First-principles data

Within HSEsol, a nanosheet of trigonal ordered GaSe<sub>0.5</sub>S<sub>0.5</sub> [P-3m1] (3-layer) is found to have a calculated E<sub>gap</sub> of 2.31 eV.

trigonal Fe1 Mn1 Ni1 [P3m1] was studied in PBEsol, where its mean atomic volume equals 10.2 A^3/atom.

rhombohedral Sb3 Se8 [R-3] was studied in PET-OMAD-S (machine-learned potential), where its Voigt–Reuss–Hill shear modulus equals 14.80 GPa, its polycrystalline Young's modulus (Hill) equals 39.65 GPa, its c<sub>11</sub> equals 63.48 GPa, its c<sub>12</sub> equals 42.49 GPa, its c<sub>13</sub> equals 28.37 GPa and its c<sub>33</sub> equals 51.99 GPa.

CsHg2 [Fd-3m] was studied in r²SCAN (remark: doubtful), where its near-Fermi-level density of states (DOS, window half-width ≈ 0.4 eV) equals 0.723 states/eV per atom.

tetragonal ordered Hg<sub>0.5</sub>Zn<sub>0.5</sub>Te [P-4m2] was studied in r²SCAN, where its calculated E<sub>gap</sub> equals 0.47 eV.

A neutral I-on-Br antisite in Cs4I3Br [Im-3m] (32-atom cell) was studied in PBE+D3, where its calculated max. energy gap near E<sub>F</sub> equals 3.754 eV and its calculated energy of the lowest unoccupied state relative to the highest occupied state equals 3.754 eV.

A (100) slab of orthorhombic Hg1 O4 S1 [Pmn2<sub>1</sub>] (d<sub>slab</sub> = 9.8 Å) was studied in PBE, where its ionisation energy equals 7.57 eV.

A (110) slab of tetragonal Ag1 Na1 O1 [I4/mmm] (d<sub>slab</sub> = 13.2 Å) was studied in PBEsol, where its calculated smallest valence-to-conduction band gap at the same k-point equals 1.466 eV.

Within PBE, a (11-20) slab of trigonal Ag1 Cl6 Cs2 Ga1 [P-3m1] (d<sub>slab</sub> = 11.1 Å) is found to have an average distance from each atom to its closest neighbor of 2.617 Å, a slab thickness between the outermost nuclei of 10.82 Å and a smallest interatomic separation of 2.386 Å.

A (0001) slab of rhombohedral Co1 Fe4 [R-3m] (d<sub>slab</sub> = 12.3 Å) was studied in PBE, where its average distance from each atom to its closest neighbor equals 2.405 Å, its slab thickness between the outermost nuclei equals 11.27 Å and its smallest interatomic separation equals 2.339 Å.

Within PBEsol, the neutral manganese vacancy (V<sub>Mn</sub>) in layered perovskite K<sub>2</sub>MnF<sub>4</sub> (28-atom supercell) (remark: doubtful: the moment doesn't fit the electron count, so bands are partly filled on this k-mesh) is found to have a total magnetic moment per cell of 3.689 Bohr magnetons and a highest spin moment of any atom of 3.677 Bohr magnetons.

Within PBEsol, the neutral carbon vacancy (V<sub>C</sub>) (site 2 of 2) in rhombohedral C3 N1 Zr4 [R-3m] (32-atom supercell, elemental reference states) (remark: doubtful: it includes the strain energy of another functional's geometry) is found to have a ΔE<sub>f</sub> of 1.51 eV.

Within RPBE, a (10-10) slab of rhombohedral ordered Ga<sub>0.5</sub>Al<sub>0.5</sub> [R-3m] (d<sub>slab</sub> = 8.3 Å) is found to have a calculated E<sub>gap</sub> of 0.00 eV.

Within rev-vdW-DF2, a nanosheet of monoclinic S1 Se2 Sn4 Te1 [Pm] (1 ML) is found to have a m<sub>h</sub>* (harmonic average over directions) of 0.171 m₀.

Within r²SCAN, orthorhombic Ge1 O8 Si1 Sn2 [Pmmm] is found to have a formation enthalpy of -1.97 eV/atom.

Within HSEsol, a (11-20) slab of trigonal N2 Si1 Zn1 [P3m1] (d<sub>slab</sub> = 9.1 Å) is found to have a calculated smallest valence-to-conduction band gap at the same k-point of 2.305 eV.